First-principles data

Compound	System	Method	Remark	ΔE‡ for 10 Å migration from the lowest-energy site [eV]
an extra Cu atom in amorphous ZrSiO4	charge +1, mean over cells	PBEsol on r2SCAN geometries	not checked against measurements; a learned potential made the glass	1.32